Simulation summary

ordered W₀.₅Mo₀.₅N(11-20) surface in P3m1 (thickness t = 7.3 Å) was studied in r²SCAN, where its surface energy equals 1.37 J/m².